Simulation summary

## strontium zinc fluoride (SrZn₂F₆) in C2/m, no. 12, (010) surface, 4.0 Å film
PET-MAD-S 1.6 (machine-learned potential) results
specific surface energy: 0.47 J m⁻²

## (100)-oriented Ga₃Al₂P₃Sb₂ surface in Imm2, no. 44, 6.1 Å film
r2SCAN results
specific surface energy: 0.78 J m⁻²

## scandium bismuth oxide (ScBiO₄) in Cmmm, no. 65, Cd_{Sc}, 1 in 4
r2SCAN+rVV10 results
total magnetic moment per cell: 1 Bohr magnetons
highest spin magnetic moment among all atomic sites: 0.133 Bohr magnetons

## MgRh₂Zn₂ intermetallic in P4/mbm, no. 127
r2SCAN results
enthalpy of formation: -0.42 eV atom⁻¹